With TASK, we obtain for interstitial H near the interface of Hf0.5Zr0.5O2/SiO2 on Si(001) (first SiO2/Hf0.5Zr0.5O2 interface (no. 2), 1.7 Å into the amorphous SiO2, 1 O bonding in the +1 charge state, 2 Hf bonding in the -1 charge state) (remark: one site in one model; one charge is only metastable; its depth differs with its charge; the same calculation in HSE06 missed its lab check) a transition level above valence band of Si (0/-1) of -2.38 eV.
Calculations on a Si dangling bond (backed by two N and one O) with added O near the interface of Si4O5N2 on Si(001) (at a depth of 4.1 Å in amorphous Si4O5N2 from interface 1) with r2SCAN (remark: one site in one model; one charge is only metastable; a lower structure may be missing; the passivant also bonds to other atoms; its rebonding leaves an atom further out short of a bond; the same calculation in HSE06 missed its lab check) yield a transition level above valence band of Si (+1/0) of -0.07 eV.
With TASK, we obtain for a Si vacancy near the interface of Si2N2O on Si(001) (3.5 Å into the Si from interface 1, at a site bonded to 4 Si) (remark: one site in one model; one charge is only metastable; a nearby site is lower; a lower state of another sort isn't counted; a broken-symmetry spin state; the same calculation in HSE06 missed its lab check) a transition level above valence band of Si (+2/+1) of -0.61 eV.
Calculations on an N vacancy with added 2 H near the interface of Si3N4 on Si(001) (2.1 Å into the amorphous Si3N4 from interface 1) with HISS (remark: one site in one model; one charge is only metastable; the passivant doesn't stay bonded at the defect; the defect moves or rebonds away from this site; the same calculation in HSE06 missed its lab check) yield a transition level above valence band of Si (+3/+2) of 1.77 eV.